Computed values

Within CCSD(T)//PBE0-D3(BJ), the gas-phase reaction Sc(iBu)3 → ScH(iBu)2 + Me2C=CH2 (remark: not checked against measurements; the saddle lies below the separated products) is found to have an activation enthalpy at 298 K (one step) of 69.6 kJ/mol. the gas-phase reaction Sb(NEt2)3 → SbH(NEt2)2 + EtN=CHMe was studied in CCSD(T)//PBE0-D3(BJ) (remark: not checked against measurements), where its activation enthalpy at 298 K (one step) equals 250.1 kJ/mol.